Simulation summary

Calculations on a surface In atom (bonded to 3 P, and to Cl of the adsorbate; 0.4 Å below the adsorbate-free surface's top heavy atom; one of 2 alike) beside intact adsorbed HfCl4 on clean InP(110) (adsorbate coverage of 0.68 per nm²) with HSE06 ΔSCF on r2SCAN+rVV10 geometries (remark: its lab check passed, but had no case like this; its calibration, in a metal, may not carry over) yield an In 3d5/2 core ionization energy (relative to the vacuum level of the surface with no adsorbate, calibrated using one experimental peak) of 449.25 eV.